Simulation summary

According to LDA, Mg1 Pt3 Se8 in No. 166 (remark: doubtful: it includes the strain energy of another functional's geometry) has a ΔEf of -0.4 eV/atom.
According to PET-OMAD-S+D3(BJ) (machine-learned potential), Cd1 Cs1 I6 Y1 in No. 149 (remark: doubtful: it relaxed to a cell whose proportions differ from the given one's by over 8%) has a ΔEf of -1.5 eV/atom.
At the LDA level, Al1 Mg1 Zr2 in No. 47 shows a ΔEf of -0.2 eV/atom.
At the PET-OMat-S+D3(BJ) (machine-learned potential) level, C5 Si4 Ti1 in No. 160 shows a ΔEf of -0.2 eV/atom.
According to LDA, ordered Cs0.5K0.5MgSb in No. 99 has a ΔEf of -0.6 eV/atom.
At the PBEsol level, Ca1 O1 Sr1 Te1 in No. 186 shows a ΔEf of -2.0 eV/atom.
At the PBEsol level, ordered Ge0.5Si4.5C in No. 25 shows a ΔEf of 0.2 eV/atom.
At the PET-OMat-S (machine-learned potential) level, ordered TcAs1.5P2.5 in No. 1 shows a ΔEf of -0.2 eV/atom.
According to HSE06, Cd1 Mg4 Se6 Zn1 in No. 12 has a ΔEf of -1.1 eV/atom.
According to r2SCAN, Nb1 Ru3 Ta1 Ti1 in No. 156 has a ΔEf of -0.5 eV/atom.
According to PBEsol, In5 Sb3 Sn1 Te1 in No. 1 has a ΔEf of -0.1 eV/atom.
At the r2SCAN level, LaZrNi2 in Amm2 shows a ΔEf of -0.2 eV/atom.